DFT (r2SCAN) predicts that hexagonal GaP has a low-frequency dielectric constant of 11. Experiment gives GaP (cubic, F-43m) a static permittivity of 11.1.
DFT (PBEsol) gives anatase-type ZrO2 a low-frequency dielectric constant of 16. Experimentally, ZrO2 (phase not stated) has a static permittivity of 25 (gate dielectric).
DFT (PBEsol) gives monoclinic Y2ScInN4 [No. 12] (under uniaxial strain of -2.4% in the [001] direction) a low-frequency dielectric constant of 48.
r2SCAN+D3(BJ) predicts that tetragonal InGa2P3 [No. 119] (under uniaxial strain of -3.6% in the [100] direction) has a low-frequency dielectric constant of 12.
DFT (PBEsol) predicts that cubic Cs2AgYCl6 [No. 225] has a low-frequency dielectric constant of 11.
DFT (PBEsol) predicts that 2H-AlP (+1.12% [11-20]/[0001] shear strain) has a low-frequency dielectric constant of 11. Measurements on unstrained AlP (F-43m) find a static permittivity of 9.8 (300 K).
PBE+D3(BJ) predicts that Al2SeS [P-6m2] has a low-frequency dielectric constant of 8.
PBE+D3(BJ) gives monoclinic ordered W0.5Mo0.5Te2 [No. 8] (P = 1 GPa) (remark: doubtful) a low-frequency dielectric constant of 19.